First-principles data

diamond cubic Si [Fd-3m], Co on Si's site, net spin 2 μB at charge -1 and 3 μB at charge -2 by DD-r2SCAN (remark: such values missed their lab check) → vertical luminescence energy for conduction-band electron capture, initial defect charge -1 0.06 eV, vertical photoionisation energy for electron release from charge state -2 0.30 eV, photon energy of vertical emission on hole capture at charge -2, if radiative 0.85 eV, vertical hole photoionization energy of the defect in charge state -1 1.09 eV
TiN(111), with a full layer of NH in the places of the next N, C atom (in C6H18HfN3; bonded to 3 H and N; one of 6 alike) of the adsorbed product of the step N-H* + Hf(NMe2)4 → N-Hf(NMe2)3* + HNMe2, coverage 1.08 per nm² by PBEsol ΔSCF on r2SCAN+rVV10 geometries (remark: its lab check passed, but had no case like this; an idealized termination; the product may have lower forms; the hole is probably overscreened in this small cell) → BE(C 1s) relative to the Fermi edge with single-line experimental calibration 285.78 eV
gaseous AlMe(OSiH3), name: methyl(siloxo)aluminium by ωB97M-V//ωB97X-D3(BJ) → change in cation energy upon geometry optimization from the neutral structure -0.98 eV, ΔE for anion relaxation from the neutral equilibrium structure -0.29 eV
a-In–Ga–Zn–O with cation ratio In:Ga:Zn = 5:1:3, O atom (bonded to 2 In and 1 Zn; 3.35 Å from the defect) at an O vacancy holding two H (charge +2; as one H on metal and a hydroxyl; the missing O was bonded to 3 In and 1 Zn; nearest metals In at 2.1 Å, In at 2.1 Å, In at 2.6 Å, Zn at 2.7 Å and In at 3.6 Å) by HSE06 on r2SCAN geometries (remark: such values missed their lab check; a learned potential made the glass; includes a lasting rearrangement of the glass) → ¹⁷O quadrupole coupling C_Q (eQV_zz/h) 5.48 MHz
SiH4/β-Si3N4(10-10) adsorption system with site densities of 4.5 per nm² for NH2 and 4.5 per nm² for NH, non-dissociative adsorption, θ = 0.76 nm⁻² by RPA@PBEsol//r2SCAN+rVV10 (remark: not checked against measurements) → adsorption energy (negative if bound) -0.19 eV
OH-terminated amorphous HfO2 (6.7 OH nm⁻²), trimethylamine adsorbed, 1.19 nm² of surface per supercell by r2SCAN+rVV10 (remark: not checked against measurements; one patch of a glass that a learned potential made) → E_ads of the molecule (negative = bound) -1.22 eV
a single Ru adatom on Ir(111) under 3% of biaxial tension by r2SCAN+rVV10 (remark: not checked against measurements; functionals disagree on its spin) → lowest hopping diffusion barrier 0.411 eV
Cu [Fm-3m], jump of one solute Mg atom into a neighboring Cu vacancy, 2.53 Å jump with fractional vector 0, 0.5, 0.5 by PBEsol + a wind-force scattering model (remark: the same calculation in r2SCAN missed its lab check; the calculated sign isn't robust) → K (= Z*_w·ρ, j ∥ jump direction, negative along the electron flow) -5 μΩ cm
heavily In-doped 4H-SiC (P6_3mc) with 2.78% substitution on the C sublattice (1.3×10²¹ cm⁻³), periodic supercell, dopant charge state q = 0, h site next to 4 Si, undoped r2SCAN cell parameters, site point group 3m, SOC not included by HSE06 on r2SCAN geometries (remark: not checked against measurements; another form is close in energy, and other methods may prefer it) → computed mean energy of the third-lowest majority-spin impurity band in the gap (above the valence band edge) 1.88 eV, computed bottom of the third-lowest majority-spin impurity band in the gap (above the valence band edge) 1.80 eV, computed top of the third-lowest majority-spin impurity band in the gap (above the valence band edge) 2.09 eV, filling of the third-lowest majority-spin impurity band in the gap 100 %, share on In of the third-lowest majority-spin impurity band in the gap 30 %, share on In's neighbors of the third-lowest majority-spin impurity band in the gap 26 %
Rh [Fm-3m], free-standing 1.1 nm thick (111) film, 5 atomic layers, 300 K, current along [10-1] by PBEsol on rescaled r2SCAN geometries (remark: not checked against measurements; functionals differ widely on its moments) → ballistic electrical conductance per unit transverse length 26.9 G₀/nm, specific ballistic conductance G_b/A 1.91 ×10¹⁵ S/m², ballistic conductance per area normalized to the bulk value 0.821, relative conductivity σ/σ_bulk (constant-τ approximation, same τ for both) 0.669
gaseous PbH4, name: lead tetrahydride by ωB97M-V//ωB97X-D3(BJ) (remark: not checked against measurements) → vertical ionization potential 11.10 eV, adiabatic ionization energy (AIE) with the cation as a loose complex of fragments 8.36 eV
reaction CHCC* → CCC* + H* on Si-terminated ZrSi2(021) (axes c < a < b) by RPBE//rev-vdW-DF2 (remark: not checked against measurements) → reaction energy at infinite separation of the adsorbed species 0.48 eV
interstitial C at the (011) twin boundary in C54 TiSi2, one solute atom per 1.13 nm², with a the shortest axis and c the longest by r2SCAN meta-GGA (remark: not checked against measurements; the fracture surfaces are metastable) → effect of solute on work of separation, per solute atom, Rice-Wang (positive = cohesion-enhancing, negative = embrittling), without solute rearrangement to other surface sites -1.36 eV, areal change in separation energy caused by the solute, with no solute rearrangement to other sites on the fracture surface -0.19 J m-2, free-surface segregation energy from an interstitial site in bulk TiSi2 (negative if bound), solute left where the cleavage finds it -1.50 eV
CH3CHCCCH2 adsorbed on CsCl-type RuSi(110) with Ru/Si termination by optB88-vdW//rev-vdW-DF2 (remark: the same calculation in rev-vdW-DF2 missed its lab check) → adsorption energy E_ads (negative = bound) -2.36 eV, ΔE_f [CH4(g)/H2(g) reference] 5.01 eV
the reaction C2H4* → 2 CH2* on Mo(321) by rev-vdW-DF2 → length of the breaking C-C bond at the TS 2.66 Å, TS imaginary mode frequency with a frozen slab (absolute value) 106 cm^-1, net charge on the adsorbate at the saddle point (Bader partitioning) -1.39 e, zero-point energy contribution to the forward activation barrier -0.14 eV
activated complex through which ReCl5 and Si2H6 exchange ligands in the gas phase to form ReHCl4 and SiH3SiH2Cl, on the S = 1 surface by ωB97X-D3(BJ) → imaginary frequency magnitude 136 cm^-1, d(Re–Si) of the additional bond between the reactants 3.03 Å, bond order (Mayer) of the additional Re···Si bonding interaction between the reactants 0.21, d(Cl–Si) of the additional bond between the reactants 2.89 Å, bond order (Mayer) of the additional Cl···Si bonding interaction between the reactants 0.16, sum of Hirshfeld charges on the atoms of the first reactant -0.06 e
HF/hydroxylated Y2O3(111) (bixbyite, 0.5 HF per nm² adsorbed on a surface with 3.1 bridging OH per nm²), periodic surface cell, 1.94 nm² in area by rev-vdW-DF2//r2SCAN+rVV10 → change in vacuum level on surface modification, aligned to the potential in the slab interior 0.05 eV
a-In–Ga–Zn–O with cation ratio In:Ga:Zn = 3:2:1, O atom (bonded to 3 In; 1.79 Å from the defect) at interstitial H (charge +1; as a hydroxyl; nearest metals In at 2.5 Å, In at 2.7 Å, In at 2.7 Å, In at 2.9 Å and Ga at 2.9 Å) by r2SCAN meta-GGA (remark: such values missed their lab check; a learned potential made the glass) → ¹⁷O quadrupole coupling C_Q (eQV_zz/h) 4.79 MHz, EFG asymmetry parameter η 0.89
two CsCl-type RuAl(110) crystals separated by 7 atomic planes of rock-salt TiN(111) with N termination, bottom-to-top order, 6:10:6 commensurate interface supercell (surface cells per layer), max. strain 1.6%, layer-to-layer twist of close-packed rows 19°, then 19° by LAK + Landauer transport (remark: the same calculation in r2SCAN missed its lab check on sharp joins of pure metals; an idealized interface) → AR 2.77 fΩ m², average electron reflection coefficient 79.1 %, Landauer–Büttiker conductance per unit area 0.2854 ×10¹⁵ S/m²
OH-terminated amorphous SiO2 (4.1 OH nm⁻²), reaction CH3O3S* + H* → MeSO3H at a full inhibitor layer of methanesulfonic acid (bound by MeSO3H + OH* → CH3SO3* + H2O; 3.4 per nm²), 1.45 nm² of surface per supercell by transition-state theory on ωB97M-V//r2SCAN+rVV10 (remark: r2SCAN+rVV10 missed its lab check on layers' densities and losses; one patch of a glass that a learned potential made; the adsorbed product is no minimum; the loss may only thin the layer; the products lie above the transition state; the slab has a lower form) → log10 of the net turnover frequency in s⁻¹ at 150 °C, neglecting competing reactions -6.5, log10 of the net turnover frequency in s⁻¹ at 250 °C, neglecting competing reactions -1.8, log10 of the net turnover frequency in s⁻¹ at 350 °C, neglecting competing reactions 1.4, log10 of the net turnover frequency in s⁻¹ at 450 °C, neglecting competing reactions 3.6
cleavage of the Si–Si bond in the Si cluster model SiH(SiH3)2-SiH3 by aqueous F⁻, 3 additional explicit water molecules, 1 M etchant, direct pathway without adduct formation by r2SCAN-D4/SMD//B3LYP-D4 (remark: this method missed its lab check; the change with temperature is unreliable) → log10 k (Eyring, per bond, k in s⁻¹, 80 °C, 1 M etchant) -7.3
Σ83 (735)[11-2] symmetric tilt grain boundary in diamond-cubic C by r2SCAN meta-GGA (remark: not checked against measurements; the cut leaves faces that lie above the crystal's plain ones) → W_sep (work of separation) 7.68 J m-2
HCN(aq), singlet, protonated at C; ligand, in any protonation state: cyanide by B3LYP-D4/C-PCM with 12 explicit outer waters → average number of solute–outer water hydrogen bonds with the solute as donor 1, mean number of H-bonds accepted by the solute from the outer waters 1
aminosilane (CH3)3Si-N(CH3)2 on an otherwise adsorbate-free W(110) facet, non-dissociative adsorption, θ = 0.88 nm⁻² by r2SCAN+rVV10 (remark: this method missed its lab check) → adsorption energy (negative if bound) -1.38 eV
a-In–Ga–Zn–O with cation ratio In:Ga:Zn = 5:1:6, O atom (bonded to 1 In, 1 Ga and 1 Zn; 2.92 Å from the defect) at an O vacancy holding two H (charge +2; as one H on metal and a hydroxyl; the missing O was bonded to 2 In and 1 Ga; nearest metals Ga at 1.7 Å, In at 2.1 Å, Zn at 3.2 Å, In at 3.3 Å and Zn at 3.4 Å) by LAK on r2SCAN geometries (remark: such values missed their lab check; a learned potential made the glass) → ¹⁷O quadrupole coupling C_Q (eQV_zz/h) 4.04 MHz
ionizing electron–molecule collision e + Ti(OH) → OH + Ti⁺ + 2e in the gas phase by PBE0-D3(BJ)//ωB97X-D3(BJ) (remark: not checked against measurements; a ground state's spin is unsure) → thermochemical threshold E_th(0 K) 11.12 eV
6-layer stack of BN in Ab Bc Ab Bc Ab Bc stacking, bottom-up stacking notation, uppercase anions by DFT-LDA (remark: not checked against measurements) → interlayer distance between the facing atomic planes of layers 1 and 2 from the bottom 3.226 Å, interlayer distance between the facing atomic planes of layers 2 and 3 from the bottom 3.228 Å, interlayer distance between the facing atomic planes of layers 3 and 4 from the bottom 3.228 Å, interlayer distance between the facing atomic planes of layers 4 and 5 from the bottom 3.228 Å, interlayer distance between the facing atomic planes of layers 5 and 6 from the bottom 3.224 Å
product complex of the gas-phase oxygen transfer Rh(acac) + N2O → RhO(acac) + N2, triplet; acac: acetylacetonate by ωB97X-D3(BJ) → interatomic distance R(N-O) for the bond cleaved during the reaction 2.68 Å, Mayer bond index of the N-O bond that the reaction cleaves 0.00, rhodium–oxygen distance for the bond that the reaction forms 1.73 Å, Mayer bond order of the Rh–O bond formed in the reaction 1.66
BaNi2P2 [I4/mmm], relaxed using the r2SCAN functional by r2SCAN+SOC → mean Fermi velocity v_F 5.29 ×10⁵ m/s
a polycrystalline C11b WSi2 interconnect line with a 2 nm nonconducting liner, trench twice as deep as wide, 295 K, diffuse walls, grains as long as the conductor is wide by PBEsol + a Boltzmann-Landauer line model (remark: not checked against measurements; some of the line model's inputs missed their lab checks; the grain boundaries' resistance may depend on the cell; the grain boundaries' resistance may not be converged; another form of a grain boundary would change it) → line resistance per unit length at 10 nm trench width 32100 Ω/μm, line resistance per unit length at 15 nm trench width 6350 Ω/μm, line resistance per unit length at 20 nm trench width 2280 Ω/μm, line resistance per unit length at 50 nm trench width 123 Ω/μm
the reaction Hdmpd* → dmpd* + H* on Ru(10-11), Hdmpd: 2,4-dimethyl-1,3-pentadiene, dmpd: 2,4-dimethylpentadienyl by RPBE//rev-vdW-DF2 (remark: not checked against measurements) → reaction energy at infinite separation of the adsorbed species -0.35 eV
an isolated pair of neutral Ar and Mo atoms, lowest electronic state found, relative to the separate atoms by scalar-relativistic PBE0 (remark: not checked against measurements) → energy relative to the separated atoms at R = 2 Å 3.219 eV, energy relative to the separated atoms at R = 2.2 Å 1.630 eV, energy relative to the separated atoms at R = 2.4 Å 0.864 eV, energy relative to the separated atoms at R = 2.6 Å 0.479 eV, energy relative to the separated atoms at R = 2.8 Å 0.274 eV, energy relative to the separated atoms at R = 3 Å 0.159 eV